## SrLa2Ga6 in P6/mmm
r2SCAN results
ε_2^inter(3 eV): 15
ε_2^inter(5 eV): 8.7

## Al3RuSi2Zr3 in No. 189
r2SCAN results
ε_2^inter(0.5 eV): 51
ε_2^inter(0.75 eV): 37
ε_2^inter(1 eV): 34
ε_2^inter(1.25 eV): 22
ε_2^inter(1.5 eV): 20
ε_2^inter(2 eV): 21

## AuSnTe2Tl in No. 13
r2SCAN+rVV10 results
ε_2^inter(0.5 eV): 20
ε_2^inter(0.75 eV): 16
ε_2^inter(1 eV): 13
ε_2^inter(1.25 eV): 12
ε_2^inter(1.5 eV): 15
ε_2^inter(2 eV): 18

## PdTi2Zr in No. 123
r2SCAN results
ε_2^inter(0.5 eV): 96
ε_2^inter(0.75 eV): 71
ε_2^inter(1 eV): 42
ε_2^inter(1.25 eV): 38
ε_2^inter(1.5 eV): 36
ε_2^inter(2 eV): 21

## Ag3BO3 in R32
r2SCAN results
ε_2^inter(0.5 eV): 1.7
ε_2^inter(0.75 eV): 3.3
ε_2^inter(1 eV): 3.1
ε_2^inter(1.25 eV): 2.6
ε_2^inter(1.5 eV): 2.8
ε_2^inter(2 eV): 3.7

## As2Pt2SrY in No. 194
r2SCAN results
ε_2^inter(0.5 eV): 21
ε_2^inter(0.75 eV): 11
ε_2^inter(1 eV): 19
ε_2^inter(1.25 eV): 23
ε_2^inter(1.5 eV): 18
ε_2^inter(2 eV): 9.9

## AlMg2Pt3 in No. 164
r2SCAN results
ε_2^inter(0.5 eV): 41
ε_2^inter(0.75 eV): 15
ε_2^inter(1 eV): 7.4
ε_2^inter(1.25 eV): 6.8
ε_2^inter(1.5 eV): 8.4
ε_2^inter(2 eV): 10

## CrMnFeSi in F-43m
r2SCAN results
ε_2^inter(0.5 eV): 30
ε_2^inter(0.75 eV): 19
ε_2^inter(1 eV): 25
ε_2^inter(1.25 eV): 26
ε_2^inter(1.5 eV): 24
ε_2^inter(2 eV): 37

## AgIn2Sr2 in No. 12
r2SCAN results
ε_2^inter(3 eV): 7.1
ε_2^inter(5 eV): 4.5

## Ba3CaAu4 in P4/mmm
r2SCAN results
ε_2^inter(0.5 eV): 38
ε_2^inter(0.75 eV): 19
ε_2^inter(1 eV): 8.8
ε_2^inter(1.25 eV): 6.1
ε_2^inter(1.5 eV): 6.2
ε_2^inter(2 eV): 4.8

## Al4GaNi2 in No. 166
r2SCAN results
ε_2^inter(0.5 eV): 69
ε_2^inter(0.75 eV): 40
ε_2^inter(1 eV): 32
ε_2^inter(1.25 eV): 21
ε_2^inter(1.5 eV): 13
ε_2^inter(2 eV): 8.7

## P5SeSr8 in No. 82
r2SCAN+rVV10 results
ε_2^inter(0.5 eV): 11
ε_2^inter(0.75 eV): 6.0
ε_2^inter(1 eV): 2.0
ε_2^inter(1.25 eV): 0.49
ε_2^inter(1.5 eV): 0.27
ε_2^inter(2 eV): 0.09